DFT results

| Crystal | Space group | Case | Functional | Remark | Result |
|---|---|---|---|---|---|
| CuPdSr2As2 | P-6m2 | La dopant on a Sr site, 1-in-8 replacement | r2SCAN | doubtful: the k-mesh, or the interpolation on it, may be too coarse | substitution energy -0.76 eV |
| Ta3Nb8 | C2/m | (001) surface, 18.6 Å film | PBEsol | - | density of states within about 0.2 eV of the Fermi level 1.343 states/eV per atom |
| Pd7LaAs2 | I4/mmm | - | HISS | - | density of states within about 0.2 eV of the Fermi level 0.330 states/eV per atom |
| ScHf5C6 | C2/m | - | HSE12s | - | density of states within about 0.4 eV of the Fermi level 0.195 states/eV per atom |
| Hf2Co2Au | P4/mbm | (100) surface, 3.5 Å film | PBEsol+SOC | - | density of states within about 0.2 eV of the Fermi level 0.952 states/eV per atom; largest spin moment on one atom 0.762 μB; largest orbital moment on one atom, in size 0.072 μB |
| Ba2LaRuS6 | Fm-3m | - | PBEsol | not the ground state | net magnetic moment 0.27 μB per atom |
| FeNaO2 | Pc | Sn dopant on a Fe site, 1-in-8 replacement | PBEsol+DMFT | - | largest lasting moment of a d shell in the paramagnet 4.673 μB; largest instantaneous moment of a d shell 4.703 μB |
| NbZr2Hf2N5 | I4mm | (110) surface, 4.5 Å thin film | HSE06 | - | calculated band gap 0.00 eV |